| crystal | theory | remark | result |
|---|---|---|---|
| one HF molecule on free-standing graphene with a divacancy | HSE06-D3(BJ) on r2SCAN+rVV10 geometries | r2SCAN+rVV10 missed its lab check on the few such cases measured; bonds of the sheet break open; one such state, which may not be the lowest | energy relative to the free gas (dissociated and chemisorbed) -1.26 eV |
| free-standing monolayer h-BN with one H-functionalized pore (six-atom ring vacancy, one H at each of the 6 rim sites) and a single HF molecule on the sheet | rev-vdW-DF2 on r2SCAN+rVV10 geometries | r2SCAN+rVV10 missed its lab check on the few such cases measured; partly strain, at r2SCAN+rVV10's lattice constant | permeation transition-state energy relative to the gas phase 0.48 eV; penetration barrier relative to the physisorption minimum 0.75 eV |
| one Ar atom on free-standing monolayer h-BN with a six-atom hole (one ring) whose 6 rim atoms each carry one H | r2SCAN+rVV10 | r2SCAN+rVV10 missed its lab check on the few such cases measured | permeation transition-state energy relative to the gas phase 1.65 eV; adsorption energy E_ads in the physisorbed state (negative when bound) -0.110 eV; penetration barrier relative to the physisorption minimum 1.76 eV |
| Ar-graphene system (single atom, defect-free sheet, no substrate) | r2SCAN+rVV10 | r2SCAN+rVV10 missed its lab check on the few such cases measured; bonds of the sheet break open | permeation transition-state energy relative to the gas phase 18.95 eV; penetration barrier relative to the physisorption minimum 19.05 eV |